crystal; symmetry; case; theory; remark; result
sphalerite (ZnS); -; +1.5% (110) biaxial strain, out-of-plane dimension fixed; PBEsol+D3(BJ); -; "strain energy per atom 5.188 meV atom⁻¹; avg. in-plane stress (+ = tension) 2.629 GPa"
Ag₂HgSn; F4̄3m, cubic; -; r2SCAN; -; "density of states within about 0.2 eV of the Fermi energy 0.396 states/eV per atom; average electron speed at the Fermi level 10.00 10⁵ m/s"
clinopyroxene CaFeSi₂O₆; -; -; r2SCAN+rVV10; -; largest single-site spin moment (m_max) 3.681 μB
NaSbSeTe; -; sheet, +2.4% uniaxial strain along a shortest lattice vector; PBEsol; -; "hole effective mass m_h* harmonically averaged over directions 0.088 m₀; strain energy per atom 2.683 meV atom⁻¹; 2D uniaxial stress σ (positive in tension) 1.667 N/m"
CuAl₂; I4/mmm, tetragonal; biaxially strained by +2.4% in the (001) plane; r2SCAN; -; "density of states within about 0.2 eV of the Fermi energy 0.354 states/eV per atom; average electron speed at the Fermi level 11.27 10⁵ m/s; strain energy per atom 8.957 meV atom⁻¹; avg. in-plane stress (+ = tension) 4.269 GPa"
Al₂NP; R3m, rhombohedral; -; WC; -; calculated band gap 0.0 eV
CaMnSO2; P4/mmm; at 6 GPa; WC; -; "density of states within about 0.4 eV of the Fermi energy 0.266 states/eV per atom; largest single-site spin moment (m_max) 1.996 μB"
L12 MgAg₃; -; -; EAM (force field); -; B_0 84 GPa
ordered ZnGa₀.₅Al₁.₅O₄; Cm, monoclinic; biaxially strained by -1.5% in the (001) plane; PBEsol+D3(BJ); -; hole effective mass m_h* harmonically averaged over directions 1.568 m₀
PdNi₃Ge₄; Pm, monoclinic; biaxially strained by -2.4% in the (010) plane; LDA; -; "density of states within about 0.2 eV of the Fermi energy 0.277 states/eV per atom; strain energy per atom 7.172 meV atom⁻¹; avg. in-plane stress (+ = tension) -3.525 GPa"
Sc3InN4; R-3m; +3.6% uniaxial strain along [1-100], other dimensions held; PBEsol; -; hole effective mass m_h* harmonically averaged over directions 0.400 m₀
TiPbCSn; P3m1; at 1 GPa; LDA; -; "density of states within about 0.2 eV of the Fermi energy 0.748 states/eV per atom; spin polarisation in the vicinity of the Fermi level 9.98 %; largest single-site spin moment (m_max) 0.677 μB"
ordered WSe₀.₅Te₁.₅; P3m1, trigonal; -; rev-vdW-DF2; -; average volume per atom 25 Å^3/atom
ferroelectric orthorhombic HfO₂; -; biaxially strained by +1.5% in the (001) plane; PBE; -; "hole effective mass m_h* harmonically averaged over directions 1.905 m₀; strain energy per atom 6.095 meV atom⁻¹; avg. in-plane stress (+ = tension) 5.828 GPa"
Cd3BeS3Se; R3m; -; PBEsol; without LO-TO splitting; ω_max(Γ) 477 cm⁻¹
Ti₃VC₂N₂; R3m, rhombohedral; biaxially strained by -3% in the (0001) plane; PBEsol; -; out-of-plane strain ε_⊥ for the (0001) orientation 2.000 %
ordered BiAsSe₀.₅S₁.₅Te; -; 2D sheet; PBE; -; "average nearest-neighbor distance ⟨d_NN⟩ 2.668 Å; height difference Δz between the highest and lowest atoms 6.907 Å; cell parameter a 4.028 Å; unit-cell edge length b 7.021 Å; ⟨d⟩ from the As site to its 3 NNs 2.543 Å"
ordered Sc₂FeIn₀.₅Al₀.₅; Pmmm, orthorhombic; biaxially strained by -1.2% in the (010) plane; PBE; -; "density of states within about 0.2 eV of the Fermi energy 0.371 states/eV per atom; strain energy per atom 3.069 meV atom⁻¹; avg. in-plane stress (+ = tension) -2.202 GPa"
CuAlO₂; P3m1, trigonal; -; WC; -; calculated band gap 0.0 eV
ordered MoS₁.₅Se₀.₅; -; 2D sheet; PBE; doubtful; valence band maximum below the vacuum level 6.0 eV
Rb₃HI₂; P4/mmm, tetragonal; -; PBE+D3(BJ); without LO-TO splitting; ω_max(Γ) 580 cm⁻¹
LaYSc₂O₆; R32, rhombohedral; -; SevenNet-0 (machine-learned potential); -; average volume per atom 13 Å^3/atom
ordered InP₀.₂₅As₀.₅Sb₀.₂₅; Pmm2, orthorhombic; -; LDA; -; minimum optical phonon frequency ω_min at the Γ point (imaginary modes negative) 40.91 cm⁻¹
MgZnCu; Imma, orthorhombic; -; LDA; -; E_f -0.2 eV per atom